Computed values

LDA gives single-layer GeS with the SnS-type structure (in a form with the polar displacement along the diagonal, on its own relaxed lattice) (remark: not checked against measurements) an energy relative to the polar phase of 17.30 meV per 4-atom cell. LDA gives an SnS-type monolayer of SnS (at +2% biaxial strain, in a form with no polar shift, on the polar form's lattice) (remark: not checked against measurements) an energy relative to the polar phase of 9.97 meV per 4-atom cell. PBEsol gives single-layer GeSe with the SnS-type structure (at -2% biaxial strain, in a form with the polar displacement turned along the zigzag axis, on the polar form's lattice) (remark: not checked against measurements) an energy relative to the polar phase of 10.68 meV per 4-atom cell.